Calculated properties

compound	space group	functional	DOS within ~0.4 eV of E_F [states/eV per atom]
Ta₄Nb₂VC₇	#160	HISS	0.271